{"formula": "Sr5Pt2Au2", "sg": "Cmce", "xc": "DFT-r2SCAN", "NN Pt–Pt separation [Å]": 2.81, "minimum Sr–Pt interatomic distance [Å]": 3.19, "minimum Sr–Au interatomic distance [Å]": 3.22}